First-principles data

- Si on Ga's site with added H near the interface of pseudomorphic Al0.25Ga0.75N on GaN(0001), 4.2 Å into the Al0.25Ga0.75N from interface 1, the Ga face, (0001), of GaN against Al0.25Ga0.75N: r²SCAN (remark: one site in one model; the passivant doesn't stay bonded at the defect; its depth differs with its charge; not checked against measurements) binding energy (positive if bound) relative to interstitial H 5.0 Å into the Al0.25Ga0.75N (Fermi level at the VBM of GaN) -0.13 eV, binding energy (positive if bound) relative to interstitial H 5.0 Å into the Al0.25Ga0.75N (Fermi level at mid-gap of GaN) -0.13 eV